Computed values

Crystal; Case; Functional; Remark; E_seg (best site, relative to the matching site in bulk Al3Sc, negative if bound) [eV]
Σ5 (210)[001] symmetric tilt grain boundary of Cu3Au-type Al3Sc with substitutional Co on Al sites; 0.89 solute atoms per nm²; DFT (r2SCAN); not checked against measurements; -0.93